HSE06 predicts that Ta on Zr's site in amorphous ZrSiO4 (mean over sites) (remark: this method failed its lab check; a learned potential made the glass) has a (+1/0) CTL above the VBM of 4.47 eV, a (+1/0) CTL below the CBM of 1.10 eV, a (0/−1) CTL above the VBM of 5.00 eV and a (0/−1) CTL below the CBM of 0.57 eV.
r2SCAN+rVV10 gives amorphous Sb–Te–Se–S (24 at.% Sb, 26 at.% Te, 22 at.% Se and 28 at.% S) (remark: a learned potential made the glass; this method failed its lab check; its conductivities tend to be low) an Allen-Feldman thermal conductivity at 600 K of 0.158 W/m·K.
r2SCAN+rVV10 gives amorphous Ge–Sb–Te–Se (21 at.% Ge, 10 at.% Sb, 9 at.% Te and 60 at.% Se) (remark: a learned potential made the glass; its conductivities tend to be high) a Cahill-Pohl minimum thermal conductivity at 300 K of 0.24 W/m·K, a glass-limit thermal conductivity from Cahill's formula for T ≫ Θ$_D$ of 0.25 W/m·K, a longitudinal sound velocity v$_l$ of 2.12 km s⁻¹ and a transverse acoustic velocity of 1.13 km s⁻¹.
r2SCAN+rVV10 gives amorphous tin indium zinc oxide (Sn$_{0.65}$In$_{0.21}$Zn$_{0.14}$O$_{1.755}$) (remark: a learned potential made the glass) a mass per unit volume of 6.50 g/cm³.
r2SCAN with HSE06's shift predicts that amorphous Sn–Si–Te (7 at.% Sn, 34 at.% Si and 59 at.% Te) (remark: a learned potential made the glass) has a real part of the refractive index at 1550 nm of 3.197.
r2SCAN+rVV10 predicts that amorphous Si-Zr-B-O-N (cation ratio Si:Zr:B = 77:15:8, N/(N+O) = 0.55) (remark: a learned potential made the glass) has an average BEC of B of 2.10 e, an average BEC of N of -2.36 e, an average BEC of O of -2.00 e, an average BEC of Si of 3.29 e and an average BEC of Zr of 4.45 e.
r2SCAN+rVV10 gives amorphous Ge–Sb–Te (15 at.% Ge, 13 at.% Sb and 72 at.% Te) (remark: a learned potential made the glass) a mass per unit volume of 5.63 g/cm³.
r²SCAN gives La$_{Ti}$ in amorphous titanium-oxygen (33.3 at.% Ti and 66.7 at.% O) (arithmetic mean over sites) (remark: the same calculation in HSE06 failed its lab check; a learned potential made the glass) a (0/−1) CTL above the VBM of 0.40 eV.
r2SCAN+rVV10 gives amorphous In–Ge–Sb–Te (15 at.% In, 23 at.% Ge, 24 at.% Sb and 38 at.% Te) (remark: a learned potential made the glass; this method failed its lab check; its conductivities tend to be low) an Allen-Feldman thermal conductivity at 600 K of 0.164 W/m·K.
r2SCAN+rVV10 gives amorphous Sc$_{0.29}$Ti$_{0.27}$Zr$_{0.25}$La$_{0.19}$O$_x$ (remark: a learned potential made the glass) an optical dielectric constant of 4.61 and a zero-frequency dielectric constant of 24.0.
r2SCAN+rVV10 gives amorphous silicon-nitrogen-oxygen (36.4 at.% Si, 18.2 at.% N and 45.5 at.% O) (remark: a learned potential made the glass; the cells have voids) a mass per unit volume of 2.46 g/cm³.
r2SCAN+rVV10 predicts that amorphous Ge–As–Se (25 at.% Ge, 10 at.% As and 65 at.% Se) (remark: a learned potential made the glass; its conductivities tend to be high) has a Cahill-Pohl minimum thermal conductivity at 300 K of 0.24 W/m·K, a glass-limit thermal conductivity from Cahill's formula for T ≫ Θ$_D$ of 0.25 W/m·K, a longitudinal sound velocity v$_l$ of 2.08 km s⁻¹ and a transverse acoustic velocity of 1.14 km s⁻¹.